Computed values

monoclinic Al$_{5}$TaTi$_{4}$ (110) (#10), 7.7 Å film by v2-sregTM -> DOS near E$_{F}$ (about ±0.2 eV) 0.938 states/eV per atom
tetragonal Zn$_{2}$BaSb$_{2}$ (100) (#129), 5.0 Å film by DFT (PBEsol) (remark: doubtful) -> DOS near E$_{F}$ (about ±0.2 eV) 0.378 states/eV per atom
monoclinic Sn$_{3}$Pd$_{2}$Sr$_{3}$ (010) (#12), 9.3 Å film by HSE12s -> DOS near E$_{F}$ (about ±0.2 eV) 0.558 states/eV per atom
orthorhombic AlHf$_{2}$Si$_{2}$ (100) (#71), 9.6 Å film by DFT (PBEsol) -> DOS near E$_{F}$ (about ±0.2 eV) 0.508 states/eV per atom
HfIrSn, (110) film, about 9 Å thick, with Ru for the outermost Ir by BEEF-vdW -> DOS near E$_{F}$ (about ±0.2 eV) 0.868 states/eV per atom
tetragonal Pd$_{2}$RuHf$_{3}$ (110) (#123), 4.5 Å film by DFT (LDA) -> DOS near E$_{F}$ (about ±0.2 eV) 0.750 states/eV per atom
cubic AlNiRuMg (110) (#216), 4.2 Å film by MVS -> DOS near E$_{F}$ (about ±0.2 eV) 1.347 states/eV per atom
tetragonal Al$_{2}$BaGe$_{2}$ (#139) by DFT (r2SCAN) -> DOS near E$_{F}$ (about ±0.2 eV) 0.184 states/eV per atom
rhombohedral CuAgBa$_{2}$ (11-20) (#160), 9.2 Å film by AM05 -> DOS near E$_{F}$ (about ±0.2 eV) 0.496 states/eV per atom
ScTiIr (P-62m), (10-10) surface, 15.0 Å film by DFT (LDA) -> DOS near E$_{F}$ (about ±0.2 eV) 1.219 states/eV per atom
tetragonal AuTa (101) (#123), 11.8 Å film by HSE12s -> DOS near E$_{F}$ (about ±0.2 eV) 0.579 states/eV per atom
hexagonal Sn$_{3}$Rh$_{2}$ (11-20) (#194), 8.3 Å film by DFT (PBEsol) -> DOS near E$_{F}$ (about ±0.2 eV) 0.597 states/eV per atom